{"compound": "CaC2N2SeS", "space_group": "P-1", "method": "BLYP", "remark": "doubtful: it includes the strain energy of another functional's geometry", "energy of mixing from CaC2N2S2 and CaC2N2Se2 in the C2/c structure [meV/atom]": -1.652}
{"compound": "Ca2C4N4Se3S", "space_group": "P1", "method": "BLYP", "remark": "doubtful: it includes the strain energy of another functional's geometry", "energy of mixing from CaC2N2S2 and CaC2N2Se2 in the C2/c structure [meV/atom]": 0.120}